r2SCAN+rVV10 run on LiNi4Sb (F-43m, no. 216) finished: theoretical band gap Eg = 0.0 eV
MACE-MPA-0 (machine-learned potential) run on Cd2Hg2MgTe5 (Imm2, no. 44) finished: enthalpy of formation = -0.4 eV atom⁻¹